Simulation summary

## Ga2La in P6/mmm, ε_[1-100] = -1%, uniaxial
DFT (PBEsol) results
density of states N(E) averaged over approximately EF ± 0.2 eV: 0.583 states/eV per atom
avg. Fermi velocity vF: 4.402 10⁵ m/s
E_strain: 1.095 meV/atom
axial stress under uniaxial loading (tensile positive): -1.532 GPa

## SbAsTe3 in P2_1/m
SCAN+rVV10 results
theoretical electronic band gap: 0.2 eV